With harmonic transition-state theory on RPBE//rev-vdW-DF2, we obtain for the dissociation of adsorbed H2O to adsorbed OH and H on Ru(10-15) with 1.8 preadsorbed acetylacetonate ligands per nm² (1.69 nm² cell, acac: acetylacetonate) (remark: the barrier may be far too high, as the path may not begin at the reactant's lowest pose) a log₁₀ of the forward rate constant kf (s⁻¹) at 200 °C of 4.1, a log₁₀ of the forward rate constant kf (s⁻¹) at 300 °C of 5.8, a log₁₀ of the forward rate constant kf (s⁻¹) at 400 °C of 7.0 and a log10 of the reverse rate constant in s⁻¹ at 300 °C, per site at unit coverages of -0.4.
Calculations on the H-transfer step from adsorbed N2H4 to the Rh(111) surface, N2H4* → NH2NH* + H* with harmonic transition-state theory on r2SCAN+rVV10//rev-vdW-DF2 (remark: the same calculation in rev-vdW-DF2 missed its lab check on barriers; the slab's lower magnetic state isn't used) yield a log₁₀ of the forward rate constant kf (s⁻¹) at 200 °C of 5.4, a log₁₀ of the forward rate constant kf (s⁻¹) at 300 °C of 6.7, a log₁₀ of the forward rate constant kf (s⁻¹) at 400 °C of 7.6, a log10 of the reverse rate constant in s⁻¹ at 300 °C, per site at unit coverages of 1.8 and a log10 of the fraction of gas-phase collisions with the surface that lead to reaction at 300 °C of 0.0.
With harmonic transition-state theory on RPBE//rev-vdW-DF2, we obtain for the reaction CH3N(CH)CH* → CH3NCH* + CH* on Mo(110) a log₁₀ of the forward rate constant kf (s⁻¹) at 200 °C of 6.2, a log₁₀ of the forward rate constant kf (s⁻¹) at 300 °C of 7.5, a log₁₀ of the forward rate constant kf (s⁻¹) at 400 °C of 8.5 and a log10 of the reverse rate constant in s⁻¹ at 300 °C, per site at unit coverages of -7.5.
With harmonic transition-state theory on optB88-vdW//rev-vdW-DF2, we obtain for the reaction Ti(CH3)Cl* → TiCl* + CH3* on Si-terminated C54-TiSi2(111) (remark: the same calculation in rev-vdW-DF2 missed its lab check on barriers) a log₁₀ of the forward rate constant kf (s⁻¹) at 200 °C of 11.8, a log₁₀ of the forward rate constant kf (s⁻¹) at 300 °C of 11.9, a log₁₀ of the forward rate constant kf (s⁻¹) at 400 °C of 12.1 and a log10 of the reverse rate constant in s⁻¹ at 300 °C, per site at unit coverages of 8.9.
Calculations on *CH2CH(CH)O + *O → *CHCH(CH)O + *OH on Ir(211) with harmonic transition-state theory on optB88-vdW//rev-vdW-DF2 (remark: the same calculation in rev-vdW-DF2 missed its lab check on barriers) yield a log10(kf/s⁻¹) at 200 °C, per site at unit coverages of -3.1, a log10(kf/s⁻¹) at 300 °C, per site at unit coverages of -0.3, a log10(kf/s⁻¹) at 400 °C, per site at unit coverages of 1.7 and a log10 of the reverse rate constant in s⁻¹ at 300 °C, per site at unit coverages of -1.3.
Calculations on the reaction CH2CHCC* → CHCHCC* + H* on Cu(111) with harmonic transition-state theory on RPBE//rev-vdW-DF2 yield a log₁₀ of the forward rate constant kf (s⁻¹) at 200 °C of -4.4, a log₁₀ of the forward rate constant kf (s⁻¹) at 300 °C of -1.6, a log₁₀ of the forward rate constant kf (s⁻¹) at 400 °C of 0.5 and a log10 of the reverse rate constant in s⁻¹ at 300 °C, per site at unit coverages of 7.2.
Calculations on the reaction MoCl* + H* → Mo* + HCl* on Mo/N-terminated β-Mo2N(001) with harmonic transition-state theory on r2SCAN+rVV10//rev-vdW-DF2 (remark: the same calculation in rev-vdW-DF2 missed its lab check on barriers) yield a log10(kf/s⁻¹) at 200 °C, per site at unit coverages of -18.4, a log10(kf/s⁻¹) at 300 °C, per site at unit coverages of -12.9, a log10(kf/s⁻¹) at 400 °C, per site at unit coverages of -9.1 and a log10 of the reverse rate constant in s⁻¹ at 300 °C, per site at unit coverages of 9.4.
With harmonic transition-state theory on RPBE//rev-vdW-DF2, we obtain for SiF3(ads) → SiF2(ads) + F(ads) on NiSi(010) (Ni/Si termination, b < a < c) a log₁₀ of the forward rate constant kf (s⁻¹) at 200 °C of 7.6, a log₁₀ of the forward rate constant kf (s⁻¹) at 300 °C of 8.5, a log₁₀ of the forward rate constant kf (s⁻¹) at 400 °C of 9.1 and a log10 of the reverse rate constant in s⁻¹ at 300 °C, per site at unit coverages of 6.4.
With harmonic transition-state theory on optB88-vdW//rev-vdW-DF2, we obtain for the reaction Al(C2H5)3* + TiCpCl3* → Al(C2H5)3Cl* + TiCpCl2* on Al-terminated γ-TiAl(110) (remark: the same calculation in rev-vdW-DF2 missed its lab check on barriers; only an estimate, as no saddle converged) a log10(kf/s⁻¹) at 200 °C, per site at unit coverages of 7.6, a log10(kf/s⁻¹) at 300 °C, per site at unit coverages of 8.1, a log10(kf/s⁻¹) at 400 °C, per site at unit coverages of 8.5 and a log10 of the reverse rate constant in s⁻¹ at 300 °C, per site at unit coverages of 0.6.